Computed values

MS2 gives Ag2Al2STeSe2 (space group C2) (remark: doubtful: it includes the strain energy of another functional's geometry) a formation energy of -0.6 eV/atom.
mBEEF predicts that Sr2IrH5 (space group I4mm) (+2.4% uniaxial strain along [001]) has a calculated band gap of 0.9 eV.
PET-MAD-S 1.6 (machine-learned potential) gives CuPt-ordered GaAs0.5Sb0.5 (space group #160) (+3% biaxial strain in the (0001) plane, other dimensions held) an energy relative to the unstrained cell of 18.61 meV/atom and a mean in-plane stress, positive in tension of 3.607 GPa.
HSE06 predicts that cubic CdPd2Cu (space group #225) has a volume of 15 Å³/atom.
PET-OMat-S (machine-learned potential) gives monoclinic MoVC (space group #11) a volume of 12 Å³/atom.
HSE06 gives Ti2Pb (space group P63/mmc) (remark: without LO-TO splitting) a highest zone-center phonon frequency of 270 cm-1.
HSE06 gives cubic NbAgCu4 (space group #216) a density of states within about 0.2 eV of the Fermi level of 0.338 states/eV per atom, a shear modulus (Hill average) of 68.58 GPa, a Young's modulus (Hill average) of 178.4 GPa, an elastic constant C11 of 226.1 GPa, an elastic constant C12 of 111.0 GPa and an elastic constant C44 of 77.10 GPa.
AM05 gives Li3Hg2In3Te8 (space group P-4) a mean electron effective mass of 0.12 m_e.
PBEsol gives YScAgIn (space group F-43m) a phonon-limited resistivity at 300 K of 71 μΩ cm.
HSE06 gives AgGa3As2Se2 (space group P-4m2) (+2.4% biaxial strain in the (110) plane, other dimensions held) a calculated smallest direct gap of 0.667 eV, an energy relative to the unstrained cell of 11.27 meV/atom and a mean in-plane stress, positive in tension of 2.953 GPa.
PBEsol predicts that tetragonal ZrNbSi2As2 (space group #99) has a bulk modulus of 148 GPa.
AM05 predicts that trigonal Zr2O (space group #164) has a density of states within about 0.4 eV of the Fermi level of 0.400 states/eV per atom.